Computed values

ZrCp(NMe2)3 adsorbed on a free sheet of graphene, molecular adsorption, coverage 0.77 nm⁻² by r²SCAN+rVV10 -> nearest nonbonded approach of adsorbate H to surface C 2.78 Å, largest Δd(Zr-C) on adsorption -0.025 Å, largest Δd(Zr-N) on adsorption 0.025 Å